Q: What does DFT-r2SCAN give for the Bi₃HfIr₄O₁₄(213̄1) surface in R3̄m, #166?
A: The surface energy is 1.27 J/m².

Q: What does DFT-r2SCAN give for the (010) surface of VCr3Mn in Cmmm?
A: The surface energy is 2.55 J/m².

Task: estimate the DFT-r2SCAN result for the (103) surface of Ni3Pd4 in I4/mmm.
Answer: surface energy 1.73 J/m²

Task: estimate the r²SCAN+rVV10 result for the MgGeBi₂(102) surface in I4̄2d, #122 (remark: perhaps lowered by a distortion).
Answer: surface energy 0.48 J/m²